First-principles data

When Mg$_2$In$_3$AlO$_8$ [C2/m] is calculated with DFT (r2SCAN), the electronic permittivity is 3.78, the lowest optical vibration at Γ is 132 cm⁻¹, the highest vibration at Γ, with the longitudinal shift is 722 cm⁻¹ and the mean frequency of the polar vibrations is 282 cm⁻¹.

When MgTiV2O8 [P-1] is calculated with r²SCAN+U, the electronic permittivity is 5.13, the lowest optical vibration at Γ is 117 cm⁻¹, the highest vibration at Γ, with the longitudinal shift is 1055 cm⁻¹, the lowest polar vibration is 138 cm⁻¹ and the static birefringence is 2.91.

We ran hybrid DFT (HSE06) on Na$_{16}$In$_4$GeTe$_{12}$ [I23] and found that its electronic permittivity is 5.83, its lowest optical vibration at Γ is 30 cm⁻¹ and its highest vibration at Γ, with the longitudinal shift is 233 cm⁻¹.

When Cu2ZnSiTe2S2 [C2] is calculated with r²SCANh, the electronic permittivity is 7.85, the lowest optical vibration at Γ is 69 cm⁻¹ and the highest vibration at Γ, with the longitudinal shift is 494 cm⁻¹.